DFT results

Compound	Symmetry	Theory	Result	observed
rhombohedral TiBaO$_3$	-	DFT (r2SCAN)	density 5.94 g/cm³; energy above competing phases -41 meV/atom; cohesive energy 6.46 eV/atom	TiBaO3 (phase not stated): density = 6.017 g/cm³ (annealed commercial powder, X-ray diffraction)
Y$_3$BaTe$_4$	No. 166	r2SCAN+rVV10	density 5.97 g/cm³; energy above competing phases 36 meV/atom; cohesive energy 4.82 eV/atom; states at Fermi level 0.50 per eV per atom	-
La$_2$Se$_3$O$_9$	No. 9	DFT (r2SCAN)	density 5.05 g/cm³; energy above competing phases 17 meV/atom; cohesive energy 4.96 eV/atom	-
Hf$_2$Cu$_3$LiO$_6$	No. 193	r2SCAN+U	density 7.02 g/cm³; energy above competing phases 47 meV/atom	-
Sn$_3$Ba$_2$O$_8$	No. 166	DFT (r2SCAN)	density 5.92 g/cm³; energy above competing phases 106 meV/atom; cohesive energy 5.03 eV/atom	-
TiUPa	No. 187	DFT-PBEsol	density 15.03 g/cm³; energy above competing phases 31 meV/atom; states at Fermi level 1.07 per eV per atom	-
CdZnSbAs	Pca21	DFT (r2SCAN)	density 6.48 g/cm³; energy above competing phases 51 meV/atom; cohesive energy 2.10 eV/atom	-
γ-Ca$_2$SiO$_4$	No. 62	DFT (r2SCAN)	density 2.98 g/cm³; energy above competing phases -24 meV/atom; cohesive energy 6.21 eV/atom	density = 2.969 g/cm³ (olivine, from X-ray cell)
NiSc$_4$B$_6$	No. 65	DFT (r2SCAN)	density 4.13 g/cm³; energy above competing phases 50 meV/atom; cohesive energy 6.04 eV/atom; states at Fermi level 0.36 per eV per atom	-
WN$_2$H	No. 156	rev-vdW-DF2	density 8.96 g/cm³; energy above competing phases 159 meV/atom; states at Fermi level 0.52 per eV per atom	-
Ga$_3$Au$_4$	No. 220	DFT (r2SCAN)	density 13.27 g/cm³; energy above competing phases 98 meV/atom; cohesive energy 3.27 eV/atom; states at Fermi level 0.37 per eV per atom	-
Mn$_2$GeN$_3$	No. 36	DFT (r2SCAN)	density 5.33 g/cm³; energy above competing phases 97 meV/atom; cohesive energy 4.49 eV/atom; states at Fermi level 0.08 per eV per atom	-
Bi$_3$Rh	No. 62	vdW-DF-cx	density 11.43 g/cm³; states at Fermi level 0.55 per eV per atom	density = 11.34 g/cm³ (powder, 293 K, annealed at 250 C, immersion in CCl4)
glaserite-type V$_2$HoK$_3$O$_8$	-	DFT (r2SCAN)	density 3.76 g/cm³; energy above competing phases -30 meV/atom	-
Tl2AgInSb2Te2Se4	C2/m	DFT (r2SCAN)	density 7.02 g/cm³; cohesive energy 2.80 eV/atom	-
RhVGe	No. 216	r2SCAN+rVV10	density 7.95 g/cm³; energy above competing phases 57 meV/atom; cohesive energy 5.42 eV/atom	-
YCI	P21/c	r2SCAN+D4	density 4.98 g/cm³; energy above competing phases 15 meV/atom; states at Fermi level 0.12 per eV per atom	-
CO$_2$B$_2$F$_6$	No. 2	r2SCAN+rVV10	density 2.10 g/cm³; energy above competing phases 10 meV/atom; cohesive energy 5.37 eV/atom	-
Sn$_4$NiPr$_2$	No. 62	DFT (r2SCAN)	density 7.66 g/cm³; energy above competing phases -15 meV/atom; states at Fermi level 0.44 per eV per atom	-
Pd6BH2	C2/m	DFT (r2SCAN)	density 10.56 g/cm³; energy above competing phases 29 meV/atom; cohesive energy 4.10 eV/atom; states at Fermi level 0.27 per eV per atom	-
TlF-I	-	rev-vdW-DF2	density 8.48 g/cm³; energy above competing phases -205 meV/atom	TlF (α): density = 8.36 g/cm³
Sr3PbO4	Pm-3m	DFT (r2SCAN)	density 6.41 g/cm³; energy above competing phases 26 meV/atom; cohesive energy 4.95 eV/atom	-
Ca4MgAl10C10	R3m	DFT (r2SCAN)	density 2.98 g/cm³; energy above competing phases 31 meV/atom; cohesive energy 5.18 eV/atom	-
PbGeTeSe	Pmn21	r2SCAN+rVV10	density 7.12 g/cm³; energy above competing phases 48 meV/atom; cohesive energy 3.40 eV/atom	-